- zinc metaborate (ZnB2O4) (space group No. 82): r2SCAN, Reuss's bound at 300 K Reuss bulk modulus at 300 K by r2SCAN 193.7 GPa
- InGaHf2N2Cl2 (space group No. 147): r2SCAN shear modulus 11 GPa, Young's modulus 31 GPa
- AlIrTeO6 (space group No. 113): HSE06 calculated least direct gap 1.42 eV, density 7.93 g/cm³
- CsAuSiP2 (space group No. 67), temperature: 300: r2SCAN lattice thermal conductivity in its best direction at 300 K by the Boltzmann equation in r2SCAN 4.96 W/(m K), mean lattice thermal conductivity with one isotope of each element at 300 K by the Boltzmann equation in r2SCAN 2.52 W/(m K), share of the heat-carrying phonons' scattering that is by four-phonon collisions at 300 K by the Boltzmann equation in r2SCAN 18.0 %, free path beyond which half of the heat is carried at 300 K by the Boltzmann equation in r2SCAN 11.4 nm, lattice thermal conductivity along a at 300 K by the Boltzmann equation in r2SCAN 4.96 W/(m K), lattice thermal conductivity along b at 300 K by the Boltzmann equation in r2SCAN 0.56 W/(m K)
- MgZr3Ni8 (space group No. 160): r2SCAN shear modulus 82 GPa, Young's modulus 212 GPa
- trifluorosulfonium tetrafluoroborate ((SF3)(BF4)) (space group No. 11): HSE06+D3 magnetic moment 0.00 μB per atom
- yttrium monotelluride (YTe) (space group No. 194): r2SCAN+rVV10 formation energy -1.56 eV per atom
- YAgOTe (space group No. 129): r2SCAN formation energy -2.04 eV per atom